Computed values

PBEsol run on Fe₃PtPd₂ (Cmmm), neutral Pt vacancy (V_Pt), 36-atom cell finished: mean outward shift of the defect site's first shell of neighbours = -0.028 Å, largest shift of a host atom = 0.072 Å
HSE06+D3 run on ordered BeCl₁.₅I₀.₅ (Cm), neutral antisite I on the Cl sublattice (I_Cl) (site 2 of 3), 36-atom cell finished: mean outward shift of the defect site's first shell of neighbours = 0.029 Å, largest shift of a host atom = 0.187 Å
r2SCAN run on ordered InAs₀.₂₅Sb₀.₇₅ (P3m1), neutral antisite In on the Sb sublattice (In_Sb) (site 1 of 3), 32-atom cell finished: mean outward shift of the defect site's first shell of neighbours = 0.006 Å, largest shift of a host atom = 0.073 Å
r2SCAN run on Sc3In2Al (P4/mmm), neutral Sc vacancy (next to 8 In and 4 Sc), 24-atom cell finished: mean outward shift of the defect site's first shell of neighbours = -0.031 Å, largest shift of a host atom = 0.047 Å
r2SCAN run on Mg₉AgIn₂ (P4/mmm), neutral Ag vacancy (V_Ag), 48-atom cell finished: mean outward shift of the defect site's first shell of neighbours = 0.059 Å, largest shift of a host atom = 0.121 Å
PBEsol run on Pb₆SSe₂Te₃ (P1), neutral Pb vacancy (V_Pb) (next to 2 Se and 4 Te), 24-atom cell finished: mean outward shift of the defect site's first shell of neighbours = -0.048 Å, largest shift of a host atom = 0.309 Å
HSE06 run on MgCd₂HgTe₄ (Pm), neutral Te vacancy (V_Te) (next to 3 Cd and 1 Mg), 32-atom cell finished: mean outward shift of the defect site's first shell of neighbours = -0.249 Å, largest shift of a host atom = 1.345 Å
r2SCAN run on BaMo₆Te₆ (P-6), neutral antisite Te on the Mo sublattice (Te_Mo) (site 1 of 2), 26-atom cell finished: mean outward shift of the defect site's first shell of neighbours = 0.154 Å, largest shift of a host atom = 0.456 Å